r2SCAN meta-GGA run on Ti₄PdAu (P4/mmm) finished: orbital-resolved DOS at E_F for Ti 3d (eV⁻¹ per Ti atom) = 0.62, orbital-resolved DOS at E_F for Pd 4d (eV⁻¹ per Pd atom) = 0.25, orbital-resolved DOS at E_F for Au 5d (eV⁻¹ per Au atom) = 0.10
r2SCAN+rVV10 run on Y₅Bi₄S (I4/m) finished: (ρλ)_max (worst transport axis) = 37.9 ×10⁻¹⁶ Ω m²
r2SCAN meta-GGA run on BaSrMg (Pnma) finished: mean atomic volume = 47 Å3/atom
r2SCAN meta-GGA run on LiScPu2S4 (P2/m) finished: (ρλ)_max (worst transport axis) = 494 ×10⁻¹⁶ Ω m²
HSE06 hybrid DFT run on CuIr₂O₆ (P321) finished: calculated single-spin-channel band gap = 1.31 eV
r2SCAN meta-GGA run on TiV6Ga (Amm2) finished: magnetic moment = 0.0 Bohr magnetons per atom
r2SCAN meta-GGA run on Mn₅Pd₆Ge (C2/m) finished: mean Bader charge on manganese atoms = 0.81 e, mean Bader charge on palladium atoms = -0.69 e, mean Bader charge on germanium atoms = 0.13 e
r2SCAN meta-GGA run on Ba₂Ag₂In (P4/mbm) finished: calculated bandgap energy = 0.0 eV